Calculated properties

- 3R-tungsten disulfide in No. 160, applied [1-100]–[11-20] shear of +4.5%: rev-vdW-DF2 strain-induced change in total energy 10.72 meV per atom, shear stress τ 4.229 GPa